First-principles data

formula & space group & functional & abs. cross section per particle volume (small sphere in water, 400–700 nm) [μm²/μm³] & abs. cross section per particle volume (small sphere in water, 700–1350 nm) [μm²/μm³] \\
\hline
Sc$_2$PdGa$_2$ & C2/m, no. 12 & r2SCAN meta-GGA & 22 & 5.8 \\
LaRhAu & P2$_1$/c, no. 14 & r2SCAN meta-GGA & 14 & 4.6 \\
Zr$_6$CoRh$_2$ & Amm2, no. 38 & r2SCAN meta-GGA & 13 & 4.0 \\
ScHf3S6 & C2/m & r2SCAN meta-GGA & 19 & 17 \\
Mg$_2$Pt$_3$Ge & R$\bar{3}$m, no. 166 & r2SCAN meta-GGA & 17 & 3.9 \\
Ca$_2$Rh$_4$Sn$_3$Ge & P$\bar{4}$m2, no. 115 & r2SCAN meta-GGA & 28 & 5.0 \\
Sr$_2$PdZn$_3$ & Fmmm, no. 69 & r2SCAN meta-GGA & 30 & 8.1 \\
rock salt HoSb & - & r2SCAN+rVV10 & 12 & 4.8 \\